Simulation summary

[r2SCAN] hexagonal silicon carbide (space group P63mc), substitutional Nb on the Si site at the C core of the basal 90° Shockley partial dislocation, 4H polytype, Burgers vector 1/3⟨1-100⟩, line along ⟨11-20⟩, glide plane (0001), core structure: glide set, with the single-period reconstruction, one defect per 12.3 Å of line (remark: not checked against measurements): transition level above the bulk valence band (+1/0, at the core) = 0.96 eV, transition level above the bulk valence band (0/-1, at the core) = 1.27 eV, transition level above the bulk valence band (+1/0, in the bulk) = 1.78 eV, transition level above the bulk valence band (0/-1, in the bulk) = 2.43 eV